We ran PBE0-D3(BJ)//ωB97X-D3(BJ) on the gas-phase reaction Hf(CH3O)3Cp + cyclo[NHSiH2NHSiH2] → Hf(NHSiH2NHSiH2(cyclo[CHCHCHCHCH]))(CH3O)3 (second reactant: a molecular model of a silazane ring of two Si; surface modeled: silicon nitride) (remark: not checked against measurements; another of the model's groups binds in the highest saddle, which may lie too low; a structure keeps a stray imaginary mode) and found that its activation enthalpy at 298 K (from separated reactants, singlet path) is 47.9 kJ/mol.